First-principles data

bare NiAl(110) surface, surface Ni atom (bonded to 6 Al and 4 Ni, and to C of the adsorbate; 0.1 Å below the adsorbate-free surface's top heavy atom) beside intact adsorbed CF3COOH, coverage 1.08 per nm² by r²SCAN+rVV10 => minimum Ni–Al bond length 2.40 Å, maximum bond distance r_max(Ni–Al) 2.70 Å, shortest Ni–Ni bond 2.74 Å, largest bonded Ni–Ni distance 3.02 Å, Ni(surface)-C(adsorbate) bond distance 1.96 Å